DFT results

orthorhombic O2 Zr1 (space group Pca21), H interstitial defect by DFT-HSE06 => H–O nearest-neighbour bond length for charge +1 0.97 Å, H–Zr nearest-neighbour bond length for charge -1 1.97 Å